Computed values

Task: estimate the r2SCAN+rVV10 result for RbAgO(100) on top of copper indium diselenide (103).
Answer: W_sep 0.823 J/m^2, minimum interfacial distance 2.04 Å and interface dipole -2.41 eV

Task: estimate the r²SCAN result for the (201) surface of L10 CuAu [P4/mmm].
Answer: surface energy 1.26 J/m^2

Task: estimate the r²SCAN result for AlOF [Pnma].
Answer: G 60 GPa and elastic modulus 158 GPa

Task: estimate the r²SCAN result for B3InO6 [#5].
Answer: volume 12.0 Å³/atom

Task: estimate the r2SCAN+rVV10 result for R3m MoS2(0001) on I-42d ZnSiAs2(101).
Answer: W_sep 0.219 J/m^2, minimum interfacial distance 2.98 Å and interface dipole 0.0717 eV

Task: estimate the r2SCAN+rVV10 result for platinum diarsenide (100) on top of hexagonal molybdenum ditelluride (0001).
Answer: W_sep 0.380 J/m^2, minimum interfacial distance 3.03 Å and interface dipole 0.514 eV

Task: estimate the r2SCAN+rVV10 result for aluminum titanate (010) on top of zirconium disulfide (0001).
Answer: W_sep 0.372 J/m^2, minimum interfacial distance 2.21 Å and interface dipole -0.278 eV

Task: estimate the r2SCAN+rVV10 with HSE06 band edges result for copper dialuminide (110) on silver indium sulfide (110), coincidence cell 2 (remark: this method failed a lab check: a barrier's change between two metals on one substrate).
Answer: n-type barrier height -0.114 eV and p-type barrier height 1.57 eV